Computed values

PdS2Cl6 (space group P-1, No. 2); r²SCAN+D3(BJ) (remark: without LO-TO splitting); highest optical phonon frequency at Γ 494 1/cm
TiTaGaC (space group P-3m1), on the lattice of HfTaGaC; PBEsol (remark: without LO-TO splitting); highest optical phonon frequency at Γ 645 1/cm
ScCo (space group Pm-3m); PBEsol (remark: without LO-TO splitting); highest optical phonon frequency at Γ 224 1/cm
Mo3S3Se2Te (space group Cm), +0.75% biaxial strain in the (001) plane; rVV10 (remark: without LO-TO splitting); highest optical phonon frequency at Γ 395 1/cm